Simulation summary

Compound; Space group; System; Method; Remark; Result; observed
RbAcSeTe; R3m, #160; -; BEEF-vdW; without LO-TO splitting; highest phonon wavenumber at q = 0 (without LO–TO splitting) 128 cm^-1; -
LiAgSe; F-43m, #216; -; DFT (LDA); -; E_form -0.57 eV/atom; -
Pd₄InGaAl₄; C2/m, #12; at 9 gigapascals; HISS; -; mean atomic volume 15.7 Å^3/atom; -
RbK₃Na₂As₂; P3m1, #156; uniaxial [11-20] strain of -2%; DFT (r2SCAN); -; mean atomic volume 32.9 Å^3/atom; -
BaMgGa₃; F222, #22; -; r²SCAN+D3(BJ)-ATM; -; computed band-gap energy 0.00 eV; -
Mg₄PtZnGe₂; P-6m2, #187; -; hybrid DFT (HSE06); -; DOS within ~0.2 eV of EF 0.288 states/eV per atom; -
Ta₂GeSi₃; C2, #5; -; DFT (r2SCAN); -; E_form -0.34 eV/atom; -
Ta₃Tl; P4/mmm, #123; at 3 gigapascals; DFT-PBEsol; -; "DOS within ~0.2 eV of EF 0.517 states/eV per atom; mean magnitude of the group velocity on the Fermi surface 3.756 10⁵ m/s"; -
CsZnAs; P6₃/mmc, #194; -; PET-OMAD-S (machine-learned potential); -; E_form -0.42 eV/atom; -
8H-ZnS; P6₃mc, #186; (10-10) in-plane biaxial strain of -1.2%; r²SCAN+D3(BJ); -; "elastic strain energy 2.518 meV per atom; avg. in-plane stress (+ = tension) -1.749 GPa"; -
LuCuSi; P6₃mc, #186; -; MS0; -; DOS within ~0.2 eV of EF 0.143 states/eV per atom; -
Nb₂Mn₃Sn; R-3m, #166; -; DFT-PBEsol; without LO-TO splitting; highest phonon wavenumber at q = 0 (without LO–TO splitting) 382 cm^-1; -
ScPtGa; P6₃/mmc, #194; lattice parameters set to TiPtGa values; MACE-MPA-0 (machine-learned potential); without LO-TO splitting; highest phonon wavenumber at q = 0 (without LO–TO splitting) 322 cm^-1; -
HfTaSi₂CGe₃; Cm, #8; -; hybrid DFT (HSE06); -; computed band-gap energy 0.00 eV; -
Pb4SSe3; R3m; -; DFT-PBEsol; -; E_form -0.32 eV/atom; -
MgI2; R-3m; -; rev-vdW-DF2; without LO-TO splitting; highest phonon wavenumber at q = 0 (without LO–TO splitting) 259 cm^-1; -
HfTaNbC₃; P3m1, #156; -; TPSS; -; computed band-gap energy 0.00 eV; -
CaSiTeO₆; P-6c2, #188; -; DFT (r2SCAN); without LO-TO splitting; highest phonon wavenumber at q = 0 (without LO–TO splitting) 827 cm^-1; -
RhAu; I41/amd; -; vdW-DF; without LO-TO splitting; highest phonon wavenumber at q = 0 (without LO–TO splitting) 174 cm^-1; -
ZrV₂C; Cmcm, #63; -; DFT-PBEsol; -; bulk elastic modulus 207 GPa; -
BaScAgTe₂Se; Cmcm, #63; -; DFT-PBEsol; -; mean atomic volume 27.4 Å^3/atom; -
K2SnGeTe4; Fmm2; -; EV93; doubtful; hole effective mass mh* harmonically averaged over directions 1.104 m_e; -
InGaAl2Sb4; P-4m2; at 1 GPa; DFT (r2SCAN); without LO-TO splitting; highest phonon wavenumber at q = 0 (without LO–TO splitting) 336 cm^-1; -
CaZnGeS₄; I-4, #82; -; DFT-PBEsol; -; θD^el 297.7 K; -
Sr₂AlFeO₆; Fm-3m, #225; -; WC; not the ground state; maximum local spin moment 2.053 Bohr magnetons; -
MoCo₂; Cmcm, #63; at 5 gigapascals; DFT-PBEsol; without LO-TO splitting; highest phonon wavenumber at q = 0 (without LO–TO splitting) 305 cm^-1; -
ScIr₂RhB₂; Cmmm, #65; -; hybrid DFT (HSE06); -; lowest ω_opt(Γ) (< 0 if imaginary) -47.34 cm^-1; -
zinc-blende CdS; -; -; WC; -; computed smallest direct gap 0.927 eV; band gap = 2.4 eV (zincblende, 300 K, direct)
Ge3Si; R3m; -; hybrid DFT (HSE06); -; computed band-gap energy 0.96 eV; -
CsNaSeF6; P312; -1% biaxial strain in the (0001) plane; DFT-PBEsol; -; static εr 7.9; -
Mn₄BC; I422, #97; -; hybrid DFT (HSE06); -; "DOS within ~0.4 eV of EF 0.639 states/eV per atom; maximum phonon frequency at Γ (simulation cell) 620.2 cm^-1"; -
La2AgCuSi2; P-6m2; -; MACE-MPA-0 (machine-learned potential); -; lowest ω_opt(Γ) (< 0 if imaginary) 73.99 cm^-1; -